Compound  System  Theory  Remark  Result
α-cristobalite SiO2(101) with 4.9 single silanols per nm²  reaction Ga-O-H* + InMe3 → Ga-O-InMe2* + CH4 (next cycle's ligand exchange; following O-H* + GaMe3 → O-GaMe2* + CH4 and then O-GaMe2* + H2O → O-GaMe(OH)* + CH4 and then O-GaMe(OH)* + H2O → O-Ga(OH)2* + CH4; the grafted Ga is bonded to one O and one OH of the surface), 1.63 nm² cell  r2SCAN+rVV10  not checked against measurements; the reference surface relaxed to a lower form; the starting fragment isn't quite the equation's  adsorption energy before reaction (negative if bound) -1.07 eV; reaction energy (from the separated reactants to the separated products) -1.87 eV; reaction energy (from the separated reactants to the adsorbed products, before desorption) -1.91 eV; desorption energy of the gaseous product 0.03 eV
H-terminated Si(110) (one H per surface Si atom)  etch step (*Si)(*SiH)2SiF + H2O2(g) → (*Si)(*SiH)SiF(OH) + *SiH(OH) (H2O2 breaking the Si-Si chain bond), periodic slab with a lateral area of 1.25 nm²  r2SCAN+rVV10  not checked against measurements  adsorption energy before reaction (negative if bound) -0.31 eV; reaction energy (from the separated reactants to the product) -4.27 eV